With HSE06 on r²SCAN geometries, we obtain for a Zn atom (neighbours O at 1.87, 1.88 and 1.90 Å; nearest metal Ga at 2.83 Å; 2.78 Å from the defect) at an O vacancy holding one H (charge 0; as H on metal; the missing O was bonded to 2 Ga and 1 Zn; nearest metals Ga at 2.1 Å, Ga at 2.5 Å, Zn at 2.7 Å, Ga at 3.4 Å and In at 3.4 Å) in low-density a-InGaZnO4 (ρ = 5.24 g/cm³) (remark: not checked against measurements; a learned potential made the glass; the isotropic part lacks core polarization; this form is never the stable one in HSE06) an isotropic ⁶⁷Zn hyperfine coupling constant of -2.6 MHz, a principal ⁶⁷Zn HFCC (smallest in magnitude) of -2.2 MHz, a zinc-67 principal hyperfine parameter A of intermediate magnitude of -2.7 MHz and a ⁶⁷Zn hyperfine principal value (largest in magnitude) of -2.9 MHz.